| compound | space group | method | result | experiment |
|---|---|---|---|---|
| Ac4Al3CrO12 | Im-3m | r²SCAN, quasi-harmonic to first order | mean linear thermal expansion at 300 K by r2SCAN 9.2 10⁻⁶/K; mean linear thermal expansion from 300 to 1000 K by r2SCAN 10.6 10⁻⁶/K; mean Grüneisen parameter at 300 K by r2SCAN 1.98; thermal pressure coefficient at 300 K by r2SCAN 5.41 MPa/K | - |
| CaBiO2Cl | I4mm | r²SCAN+rVV10, quasi-harmonic to first order | mean linear thermal expansion at 300 K by r2SCAN 19.2 10⁻⁶/K; mean Grüneisen parameter at 300 K by r2SCAN 1.25; thermal pressure coefficient at 300 K by r2SCAN 2.42 MPa/K; thermal expansion along a at 300 K by r2SCAN 13.9 10⁻⁶/K; thermal expansion along b at 300 K by r2SCAN 13.9 10⁻⁶/K; thermal expansion along c at 300 K by r2SCAN 29.9 10⁻⁶/K | - |
| Sr8NiFe6RhO24 | Pm-3m | r²SCAN, quasi-harmonic to first order | mean linear thermal expansion at 300 K by r2SCAN 13.8 10⁻⁶/K; mean linear thermal expansion from 300 to 1000 K by r2SCAN 15.4 10⁻⁶/K; mean Grüneisen parameter at 300 K by r2SCAN 2.11; thermal pressure coefficient at 300 K by r2SCAN 6.48 MPa/K | - |
| lead gadolinium selenide (PbGd4Se3) | I4/mmm | r²SCAN+rVV10, quasi-harmonic to first order | mean linear thermal expansion at 300 K by r2SCAN 11.9 10⁻⁶/K; mean linear thermal expansion from 300 to 1000 K by r2SCAN 12.3 10⁻⁶/K; mean Grüneisen parameter at 300 K by r2SCAN 1.65; thermal pressure coefficient at 300 K by r2SCAN 2.55 MPa/K | - |
| LiCuSi2B12 | Pc | r²SCAN, quasi-harmonic to first order | mean linear thermal expansion at 300 K by r2SCAN 5.8 10⁻⁶/K; mean linear thermal expansion from 300 to 1000 K by r2SCAN 8.3 10⁻⁶/K; mean Grüneisen parameter at 300 K by r2SCAN 1.19; thermal pressure coefficient at 300 K by r2SCAN 3.03 MPa/K | - |
| rhenium ruthenium aluminum silicide (ReRuAlSi2) | I4mm | r²SCAN, quasi-harmonic to first order | mean linear thermal expansion at 300 K by r2SCAN 6.7 10⁻⁶/K; mean linear thermal expansion from 300 to 1000 K by r2SCAN 7.4 10⁻⁶/K; mean Grüneisen parameter at 300 K by r2SCAN 1.70; thermal pressure coefficient at 300 K by r2SCAN 4.56 MPa/K; thermal expansion along a at 300 K by r2SCAN 6.7 10⁻⁶/K; thermal expansion along b at 300 K by r2SCAN 6.7 10⁻⁶/K | - |
| anatase-type ZrO2 | - | r²SCAN, quasi-harmonic to first order | mean linear thermal expansion at 300 K by r2SCAN 1.8 10⁻⁶/K; mean linear thermal expansion from 300 to 1000 K by r2SCAN 2.9 10⁻⁶/K; mean Grüneisen parameter at 300 K by r2SCAN 0.46; thermal pressure coefficient at 300 K by r2SCAN 1.00 MPa/K | ZrO2 (phase not stated): linear thermal expansion coefficient 10 10⁻⁶/K (293 to 1273 K) |
| alpha-MnS | Fm-3m | r²SCAN, quasi-harmonic to first order | mean linear thermal expansion at 300 K by r2SCAN 14.6 10⁻⁶/K; mean linear thermal expansion from 300 to 1000 K by r2SCAN 15.3 10⁻⁶/K; mean Grüneisen parameter at 300 K by r2SCAN 1.61; thermal pressure coefficient at 300 K by r2SCAN 3.59 MPa/K | - |
| normal spinel Mg2TiO4 | Fd-3m | r²SCAN, quasi-harmonic to first order | mean linear thermal expansion at 300 K by r2SCAN 7.2 10⁻⁶/K; mean linear thermal expansion from 300 to 1000 K by r2SCAN 9.0 10⁻⁶/K; mean Grüneisen parameter at 300 K by r2SCAN 1.22; thermal pressure coefficient at 300 K by r2SCAN 3.48 MPa/K | linear thermal expansion coefficient 10.97 10⁻⁶/K (298 to 1273 K) |
| NaCl-type SrO | - | r²SCAN, quasi-harmonic to first order | mean linear thermal expansion at 300 K by r2SCAN 12.4 10⁻⁶/K; mean linear thermal expansion from 300 to 1000 K by r2SCAN 13.3 10⁻⁶/K; mean Grüneisen parameter at 300 K by r2SCAN 1.58; thermal pressure coefficient at 300 K by r2SCAN 3.40 MPa/K | linear thermal expansion coefficient 13.9 10⁻⁶/K (293 to 1473 K), Grüneisen parameter 1.74 |